DFT results

HgZn<sub>4</sub>SeTe<sub>4</sub> (space group Cm) by GLLB-SC → calculated E<sub>g</sub> 0.9 eV
CoCl<sub>3</sub> (space group R-3) by HSEsol → calculated E<sub>g</sub> 3.3 eV
Nb<sub>2</sub>O<sub>5</sub> (space group Pmma), (001)-plane biaxial strain: +1% by DFT-HSE06 → calculated E<sub>g</sub> 2.6 eV; vs measured: unstrained Nb2O5 (amorphous): band gap = 3.4 eV
C<sub>6</sub>H<sub>4</sub>ClNO<sub>2</sub> (space group P1), P = 4 GPa by HSE06+D3(BJ) → calculated E<sub>g</sub> 3.9 eV
C6H12AgN2O8 (space group P-1), ε_biax = -1.2% in the (001) plane by r2SCAN+D3(BJ)-ATM → calculated E<sub>g</sub> 0.0 eV
Ca<sub>2</sub>Ir<sub>2</sub>Al (space group Immm) by DFT-PBEsol → calculated E<sub>g</sub> 0.0 eV
PoSe<sub>3</sub> (space group Im-3m), (001)-plane biaxial strain: +1.5% by DFT-PBEsol → calculated E<sub>g</sub> 0.0 eV
ScAl2B5N8 (space group P3m1) by vdW-DF2 → calculated E<sub>g</sub> 0.0 eV
SrPdSb2O6 (space group R3) by PBEsol+SOC → calculated E<sub>g</sub> 0.5 eV
Heusler Mn<sub>2</sub>VAl by DFT (LDA) → calculated E<sub>g</sub> 0.0 eV
In<sub>4</sub>NP<sub>2</sub>Sb (space group Pm) by DFT-HSE06 → calculated E<sub>g</sub> 0.0 eV
In<sub>4</sub>GeO<sub>4</sub> (space group Cmc2<sub>1</sub>) by r2SCAN0 → calculated E<sub>g</sub> 2.5 eV
LiTiRhPb (space group F-43m), using the LiZrRhPb cell parameters by optB88-vdW → calculated E<sub>g</sub> 0.9 eV
Sc<sub>5</sub>MnPd<sub>4</sub> (space group P4/mmm) by r2SCAN+SOC → calculated E<sub>g</sub> 0.0 eV
SiSe<sub>2</sub> (space group P-3m1), (0001)-plane biaxial strain: +0.75% by rVV10 → calculated E<sub>g</sub> 0.3 eV; vs measured: unstrained SiSe2 (phase not stated): band gap = 2.4 eV
CdSc<sub>4</sub>Ir<sub>2</sub> (space group R-3m) by DFT-r2SCAN → calculated E<sub>g</sub> 0.0 eV